First-principles data

Calculations on Ir on the Hf site in monoclinic HfO2 in P2_1/c (charge -2, spin 1/2, about C1 symmetry, nucleus: O with 3 Hf at 2.04 to 2.13 Å, 3.03 Å from the atom with the most spin) with r2SCAN on HSE06 geometries (remark: this charge is never the stable one; the sign means little, as η is near 1) yield a quadrupole coupling eQVzz/h of ¹⁷O of 0.71 MHz.